Calculated properties

| compound | system | theory | remark | result |
|---|---|---|---|---|
| isolated He⁰–Rh⁰ atom pair | lowest electronic state found, relative to the separate atoms | scalar-relativistic Hartree-Fock | not checked against measurements | interaction energy ΔE_int at 0.7 Å 67.73 eV; interaction energy ΔE_int at 0.8 Å 41.44 eV; interaction energy ΔE_int at 0.9 Å 25.91 eV; interaction energy ΔE_int at 1 Å 16.40 eV; interaction energy ΔE_int at 1.1 Å 10.53 eV; interaction energy ΔE_int at 1.2 Å 6.888 eV |
| isolated Sr⁰–Nb⁰ atom pair | lowest electronic state found, relative to the separate atoms | scalar-relativistic MP2 | not checked against measurements | interaction energy ΔE_int at 0.3 Å 9655.3 eV; interaction energy ΔE_int at 0.45 Å 3297.3 eV; interaction energy ΔE_int at 0.5 Å 2351.7 eV; interaction energy ΔE_int at 0.6 Å 1286.9 eV; interaction energy ΔE_int at 0.7 Å 771.6 eV; interaction energy ΔE_int at 0.8 Å 487.2 eV |
| isolated Ni⁰–Sb⁰ atom pair | lowest electronic state found, relative to the separate atoms | scalar-relativistic LDA | not checked against measurements | interaction energy ΔE_int at 0.7 Å 653.8 eV; interaction energy ΔE_int at 0.8 Å 398.8 eV; interaction energy ΔE_int at 0.9 Å 249.5 eV; interaction energy ΔE_int at 1 Å 154.7 eV; interaction energy ΔE_int at 1.1 Å 94.75 eV; interaction energy ΔE_int at 1.2 Å 58.02 eV |
| isolated C⁰–Os⁰ atom pair | lowest electronic state found, relative to the separate atoms | scalar-relativistic r2SCAN | not checked against measurements | interaction energy ΔE_int at 0.2 Å 7204.8 eV; interaction energy ΔE_int at 0.25 Å 4405.9 eV; interaction energy ΔE_int at 0.3 Å 2876.0 eV; interaction energy ΔE_int at 0.35 Å 1938.4 eV; interaction energy ΔE_int at 0.4 Å 1339.6 eV; interaction energy ΔE_int at 0.45 Å 950.9 eV |
| isolated Mo⁰–I⁰ atom pair | lowest electronic state found, relative to the separate atoms | scalar-relativistic PBE0 | not checked against measurements | interaction energy ΔE_int at 2.4 Å -2.482 eV |
| isolated K⁰–V⁰ atom pair | lowest electronic state found, relative to the separate atoms | scalar-relativistic ωB97M-V | not checked against measurements | interaction energy ΔE_int at 0.5 Å 895.4 eV; interaction energy ΔE_int at 0.6 Å 529.5 eV; interaction energy ΔE_int at 0.7 Å 315.0 eV; interaction energy ΔE_int at 0.8 Å 187.4 eV; interaction energy ΔE_int at 0.9 Å 118.4 eV; interaction energy ΔE_int at 1 Å 79.52 eV |
| isolated Sc⁰–Zr⁰ atom pair | lowest electronic state found, relative to the separate atoms | scalar-relativistic r2SCAN | not checked against measurements; r2SCAN's free Zr atom has a configuration that isn't the lowest in CCSD(T) | interaction energy ΔE_int at 1.5 Å 11.81 eV; interaction energy ΔE_int at 1.6 Å 6.410 eV; interaction energy ΔE_int at 1.8 Å 0.937 eV; interaction energy ΔE_int at 2 Å -0.985 eV; interaction energy ΔE_int at 2.2 Å -1.525 eV |
| isolated Be⁰–Mg⁰ atom pair | lowest electronic state found, relative to the separate atoms | scalar-relativistic PBE0 | not checked against measurements | interaction energy ΔE_int at 2 Å 1.404 eV; interaction energy ΔE_int at 2.2 Å 0.588 eV; interaction energy ΔE_int at 2.4 Å 0.161 eV; interaction energy ΔE_int at 2.6 Å -0.049 eV |
| homonuclear pair of neutral tellurium atoms in isolation | lowest electronic state found, relative to the separate atoms | scalar-relativistic MP2 | not checked against measurements | interaction energy ΔE_int at 1.5 Å 41.35 eV; interaction energy ΔE_int at 1.6 Å 27.27 eV; interaction energy ΔE_int at 1.8 Å 10.37 eV; interaction energy ΔE_int at 2 Å 2.192 eV; interaction energy ΔE_int at 2.2 Å -1.440 eV; interaction energy ΔE_int at 2.4 Å -2.747 eV |
| isolated Zn⁰–Ir⁰ atom pair | lowest electronic state found, relative to the separate atoms | scalar-relativistic Hartree-Fock | not checked against measurements; lacks spin-orbit coupling, which matters here | interaction energy ΔE_int at 1 Å 171.0 eV; interaction energy ΔE_int at 1.1 Å 108.3 eV; interaction energy ΔE_int at 1.2 Å 69.77 eV; interaction energy ΔE_int at 1.3 Å 45.85 eV; interaction energy ΔE_int at 1.4 Å 30.43 eV; interaction energy ΔE_int at 1.5 Å 20.18 eV |
| isolated Si⁰–Tl⁰ atom pair | lowest electronic state found, relative to the separate atoms | scalar-relativistic PBE0 | not checked against measurements; lacks spin-orbit coupling, which matters here | interaction energy ΔE_int at 1 Å 136.2 eV; interaction energy ΔE_int at 1.1 Å 86.94 eV; interaction energy ΔE_int at 1.2 Å 56.43 eV; interaction energy ΔE_int at 1.3 Å 36.99 eV; interaction energy ΔE_int at 1.4 Å 24.26 eV; interaction energy ΔE_int at 1.5 Å 15.74 eV |
| an isolated pair of neutral Y and Tc atoms | lowest electronic state found, relative to the separate atoms | scalar-relativistic CCSD(T) | not checked against measurements | interaction energy ΔE_int at 1.6 Å 5.963 eV |